Si2CN4 (Aea2, no. 41), Fe_Si | r²SCAN (remark: this charge state isn't settled) | QTAIM charge of the Fe atom with the defect in the +1 charge state 1.64 e